Simulation summary

compound & symmetry & case & method & remark & result \\
\hline
AlB2N3 & P-3m1 & - & LDA & - & formation enthalpy -0.70 eV per atom \\
ScTaC2 & Pmmn & - & PBEsol & - & near-Fermi-level density of states (DOS, window half-width ≈ 0.2 eV) 0.144 states/eV per atom \\
MnPt3Ni4 & P4/mmm & (001) in-plane biaxial strain of +1% & LDA & not the ground state; doubtful & mean atomic volume 12.1 A^3/atom \\
MnGaAl3 & Imma & AFM, alternating (110) planes & r2SCAN & - & magnetization M 0.00 μB/atom \\
Mg2CdZnS4 & P3m1 & P3m1 site ordering, fraction of unlike pairs = 30% & HSE06 & - & calculated bandgap energy 3.02 eV \\
LaAuCu4 & F-43m & - & PBEsol+U & - & near-Fermi-level density of states (DOS, window half-width ≈ 0.2 eV) 0.481 states/eV per atom \\
NiMo5 & Cmmm & - & HSE06 & - & near-Fermi-level density of states (DOS, window half-width ≈ 0.2 eV) 0.791 states/eV per atom \\
Sr2Mo3O8 & C2/m & - & r2SCAN & - & formation enthalpy -2.45 eV per atom \\
V2CrCo9 & P4/mmm & - & MACE-MPA-0 (machine-learned potential) & - & K0 217 GPa \\
MoW3Te8 & Cc & - & r2SCAN+D3(BJ) & - & formation enthalpy -0.16 eV per atom \\
Sb4S3 & R-3m & (0001) in-plane biaxial strain of -1% & LDA & doubtful: it relaxed to a cell whose proportions differ from the given one's by over 8% & mean atomic volume 24.7 A^3/atom \\
MoNbCN & C2/m & - & LDA & - & near-Fermi-level density of states (DOS, window half-width ≈ 0.2 eV) 0.482 states/eV per atom \\